First-principles data

## Li2TaNbO6 (Fm-3m), at 5 GPa
r²SCAN results
remark: doubtful
hole mass (harmonic mean over directions): 1.582 m_e

## indium gallium selenide (In₅GaSe₆), two-dimensional crystal, in-plane strain: +0.75%, biaxial
GLLB-SC results
calculated smallest direct gap: 2.498 eV

## tin germanide (SnGe) (C2/m), under biaxial strain of +3% in the (010) plane
PET-OMat-S (machine-learned potential) results
volume: 24.4 Å³ per atom

## hexagonal gallium(III) nitride, under biaxial strain of +1.5% in the (112̄0) plane
HSE06@PBE results
calculated band gap: 2.66 eV
experiment: unstrained GaN (P63mc): band gap = 3.39 eV (300 K)

## manganese cadmium telluride (MnCdTe₂) (R3m), at a pressure of 2 GPa
LDA results
remark: not the ground state
largest spin moment on one atom: 4.697 μB

## In₂GaAs₂Sb (P3̄m1), under biaxial strain of -1.6% in the (0001) plane
MACE-MPA-0 (machine-learned potential) results
remark: without LO-TO splitting
highest zone-center phonon frequency: 130 cm⁻¹

## rock-salt germanium monosulfide (Fm3̄m)
BLYP results
calculated band gap: 0.38 eV
experiment: GeS (Pnma): band gap = 1.8 eV (300 K)

## lithium vanadium niobium oxide (Li₂VNbO₆) (Amm2), using the Li₂TaNbO₆ cell parameters
PBE results
calculated smallest direct gap: 2.165 eV